DFT results

r2SCAN+rVV10 gives C$_4$H$_{14}$F$_2$N$_2$O$_{10}$P$_2$U$_2$ [P$\bar{1}$] a formation energy of -1.4 eV per atom.
r2SCAN+rVV10 predicts that B$_2$CI$_5$La$_4$ [C2/m] has a lanthanum 5d density of states at the Fermi energy per eV per lanthanum atom of 0.24, a lanthanum 4f density of states at the Fermi energy per eV per lanthanum atom of 0.029, a boron 2p density of states at the Fermi energy per eV per boron atom of 0.042, a carbon 2p density of states at the Fermi energy per eV per carbon atom of 0.025 and an iodine 5p density of states at the Fermi energy per eV per iodine atom of 0.018.
DFT (r2SCAN) gives GaNi$_9$Zr$_2$ [P4/mmm] a volume dependence of the magnetic moment, ∂ln m/∂ln V of 1.80 and an incompressibility K of 192 GPa.
DFT (r2SCAN) predicts that CaRuPdSi2 [I-4m2] has a ruthenium 4d occupation number per atom of 7.6, a DOS-weighted average of E − E$_F$ over occupied Ru 4d states of -2.64 eV, a palladium 4d occupation number per atom of 9.2, a DOS-weighted average of E − E$_F$ over occupied Pd 4d states of -4.46 eV, a silicon 3p occupation number per atom of 3.0 and a DOS-weighted average of E − E$_F$ over occupied Si 3p states of -3.70 eV.
DFT (r2SCAN) gives Al$_2$Pt$_8$Rh [C2/m] a DOS(E$_F$) (with SOC) of 0.85 per eV per atom and a cohesive energy including spin-orbit coupling of 5.34 eV per atom.
r2SCAN+U gives Ba$_5$Cr$_3$FO$_{12}$ [P6$_3$] a volume per atom of 18 Å³ per atom.
DFT (r2SCAN) gives C$_4$CoKO$_4$ [C2/c] an energy spacing of the two uppermost valence bands of 0.00 eV.
DFT (r2SCAN) predicts that In$_3$Ir$_2$Sc$_3$ [P$\bar{6}$2m] has an ε$_2$ at 3 eV excluding the intraband (Drude) term of 13 and an ε$_2$ at 5 eV excluding the intraband (Drude) term of 8.6.
r2SCAN+rVV10 gives Br$_{13}$Cd$_3$Cs$_7$ [I4/mcm] a m$_h$ (∥ ab) of 7.5 m0 and a m$_h$* (∥ c) of 4.7 m0.
hybrid DFT (HSE06) predicts that Cs$_2$F$_{12}$Ga$_3$Li [R$\bar{3}$m] has a calculated minimum direct band gap of 8.18 eV and a calculated band gap including spin-orbit coupling of 8.04 eV.
r2SCAN+U+rVV10 gives BaMoCl6 [R-3] a d$_{NN}$(Mo–Cl) of 2.39 Å and a d$_{NN}$(Ba–Cl) of 3.11 Å.
hybrid DFT (HSE06) gives K$_2$La$_2$PaSe$_6$ [C2/m] a calculated minimum direct band gap of 2.17 eV.
DFT (r2SCAN) predicts that Ag$_5$Ga$_2$Zn$_2$ [P$\bar{1}$] has an ε$_2$ at 3 eV excluding the intraband (Drude) term of 7.9 and an ε$_2$ at 5 eV excluding the intraband (Drude) term of 3.3.
DFT (r2SCAN) gives Rh$_6$ScSn$_4$ [P$\bar{6}$m2] a Re ε$_r$ at 633 nm wavelength of -1.8 and an absorptive part ε$_2$ of the complex permittivity for 633 nm light of 20.
r2SCAN+rVV10 predicts that AsSe$_3$Te$_4$Y$_8$ [R$\bar{3}$m] has a reflectance trough wavelength of 430 nm and a reflectance at the dip minimum of 18 %.
DFT (r2SCAN) predicts that AcO$_6$SbSn [P$\bar{3}$1c] has an energy spacing of the two uppermost valence bands of 0.00 eV.